Simulation summary

formula  system  method  remark  result
hydroxyl-covered monoclinic HfO₂(1̄11) with OH densities of 2.3 nm⁻² (terminal) and 2.3 nm⁻² (bridging)  C atom (bonded to 2 N, and to Hf of the surface) of intact adsorbed 1,3-dimethylimidazol-2-ylidene, coverage 0.76 per nm²  PBEsol ΔSCF on r2SCAN+rVV10 geometries  not checked against measurements  core-level C 1s binding-energy shift (relative to C bonded to 2 N in gaseous IMe) 0.85 eV
Ru(0001)-p(2×2)-O (θ = 1/4, hcp sites)  N atom (in C2H6NSi; bonded to 2 C and Si) of reacted SiH3(NMe2) (split into C2H7NSi (on Ru) and 2 × H (on Ru)), coverage 0.99 per nm²  r2SCAN+rVV10  other products may be lower  shortest N–C bond length 1.45 Å; longest N–C bond 1.46 Å; internuclear distance of the nitrogen-silicon bond 1.68 Å; perpendicular height above the outermost heavy atom of the adsorbate-free substrate 2.3 Å
gas-phase reaction ZnH(NiPr2) → ZnH(NHiPr) + propene  -  ωB97M-V//PBE0-D3(BJ)  not checked against measurements  reaction enthalpy at 298 K 73.1 kJ mol⁻¹; free energy change ΔG for the reaction at 298 K, 1 bar 16 kJ mol⁻¹; free energy change ΔG for the reaction at 500 K, 1 bar -24 kJ mol⁻¹; free energy change ΔG for the reaction at 700 K, 1 bar -64 kJ mol⁻¹
reaction CH3* → CH2* + H* on Al-terminated θ-CuAl2(001) precovered with 4.1 CH3 per nm²  1.46 nm² cell  rev-vdW-DF2  the surface itself rearranges  C-H separation at the saddle point for the dissociating bond 1.75 Å; modulus of the imaginary harmonic frequency of the transition structure on a rigid slab 1071 cm-1; transition-state net Bader charge of the adsorbate -1.41 e; change in forward activation energy on including zero-point energy -0.17 eV
Se + Hf system (two neutral atoms in free space)  lowest electronic state found, spin-unrestricted  scalar-relativistic r2SCAN  spin-contaminated, so the true ground state's may differ  N_α − N_β at R = 1.2 Å 2; N_α − N_β at R = 1.5 Å 0.00; N_α − N_β at R = 1.6 Å 0.00; N_α − N_β at R = 1.8 Å 0.00; N_α − N_β at R = 2 Å 0.00; N_α − N_β at R = 2.2 Å 0.00
gaseous Si(NMe2)2(OiPr)  name: bis(dimethylamido)(isopropoxo)silicon  binary-encounter-Bethe (BEB) theory on Hartree-Fock orbitals with an ωB97M-V threshold  not checked against measurements  total cross section for ionization by electron impact at 50 eV 25.5 Å²; total cross section for ionization by electron impact at 70 eV 27.4 Å²; total cross section for ionization by electron impact at 100 eV 26.9 Å²; total cross section for ionization by electron impact at 200 eV 21.5 Å²; total cross section for ionization by electron impact at 500 eV 12.7 Å²; total cross section for ionization by electron impact at 1000 eV 7.69 Å²
(101) face of alpha-cristobalite SiO₂ with 2.4 O-bound trimethylsilyl groups and 2.4 OH groups per square nanometre  surface C atom (bonded to 3 H, and to C of the adsorbate; 1.4 Å below the adsorbate-free surface's top heavy atom) beside reacted hexafluoroacetylacetone (enol) (turned into C6H5F6O2 (with CH3 from the slab, on Si)), coverage 0.61 per nm²  r2SCAN ΔSCF on r2SCAN+rVV10 geometries  its lab check passed, but had no case like this; one of several forms of this termination; other products may be lower  C 1s core ionization energy (relative to the vacuum level of the surface with no adsorbate, calibrated using one experimental peak) 289.70 eV
the gas-phase reaction MoOI4 → MoOI3 + I  -  a collision-limit estimate on PBE0-D3(BJ) with Lindemann falloff  not checked against measurements  decadic logarithm of the maximum rate coefficient in s⁻¹ at 300 °C in 100 Pa of N₂ 5.0
N adatom (on S face) on free-standing Janus 2H-MoSSe monolayer  -  HSE06 hybrid DFT  -  most stable charge state for E_F at midgap 0.00 e; highest stable charge state 1 e; lowest accessible stable charge state q -1 e
NiSi (MnP-type), (110) twin boundary, W on Si site  one solute atom per 0.68 nm²  r2SCAN meta-GGA  not checked against measurements; the fracture surfaces are metastable  Rice-Wang strengthening energy per solute atom (positive = strengthening, negative = embrittling), solute left at its as-cleaved site 0.64 eV; change in work of separation per area, solute retained at the site exposed by cleavage 0.15 J m⁻²; free-surface segregation energy ΔE_seg^FS in NiSi, relative to the solute on a substitutional bulk site, with the solute where cleavage leaves it (negative = segregation favored) -0.76 eV
Mg in place of Hf paired with a vacancy of O at the 180° domain wall on (010) in polar orthorhombic (Pca21) Hf0.5Zr0.5O2  with the tetragonal pattern reversed and the polar layers in register, which is locally Pbca, cations ordered in planes that alternate along c, charge 0, defect at (0, 0, 0) and (0.25, -0.25, 0.25) of the non-polar parent's cell, 3-fold O site, one defect per 53 Å² of wall  r2SCAN+rVV10  -  d_min(Mg) at the lowest-energy domain-wall site 1.98 Å; AIM charge of Mg (Bader partitioning) at its optimal site at the domain wall 1.77 e; shortest Mg bond length in the preferred domain 1.98 Å; Bader charge of Mg in its preferred domain 1.77 e
W (110), bare  reaction HfCp(NMe2)3 → C11H22HfN3* + H* (by C-H scission; HfCp(NMe2)3 = (cyclopentadienyl)tris(dimethylamido)hafnium) at a full inhibitor layer of 2,2,6,6-tetramethyl-3,5-heptanedione (enol) (bound by Hthd → C11H19O2* + ½ H2; 1.3 per nm²), 1.48 nm² cell  r2SCAN+rVV10  -  C–H distance between the reacting atoms in the transition state 1.83 Å; H–W distance between the reacting atoms in the transition state 1.99 Å; C–W distance between the reacting atoms in the transition state 3.16 Å